Task: estimate the r2SCAN+rVV10//rev-vdW-DF2 result for Al(CH$_{3}$)$_{3}$ on Mo(321) in the presence of preadsorbed acac (1.8 ligands/nm²) (1.67 nm² cell, acac: acetylacetonate) (remark: the same calculation in rev-vdW-DF2 missed its lab check on clean surfaces; an adsorbed state may be short-lived; it may split as it lands; the layer has a lower arrangement that the search missed; the clean surface's cell may differ in width).
Answer: change in adsorption energy from the clean surface (positive if weaker) 0.37 eV

Task: estimate the ωB97X-D3(BJ) result for the gas-phase acac/silyl exchange Ir(acac)(cod) + SiH$_{2}$Cl$_{2}$ → Ir(SiHCl$_{2}$)(cod) + Hacac (Hacac: acetylacetone (enol), acac: acetylacetonate, cod: 1,5-cyclooctadiene) (remark: an atom bridges the metal and another atom in the product).
Answer: reaction entropy at 298 K and 1 bar 33.3 J/(mol K) and zero-point contribution to the reaction enthalpy 2.3 kJ/mol